DFT results

compound, system, theory, remark, strain energy relative to the stress-free cell [meV per formula unit], mean in-plane stress (positive if tensile) [GPa]
layered Ruddlesden-Popper perovskite Sr4Zr3O10, "(001) film, +2% epitaxial strain, P21/c structure", DFT-PBEsol, not checked against measurements; the Ruddlesden-Popper cell can't hold tilts that may lower it, 146.9, 4.8
perovskite modification of LaLuO3, "(111) film, -2% epitaxial strain, P21/c structure", DFT-PBEsol, not checked against measurements, 37.0, -4.5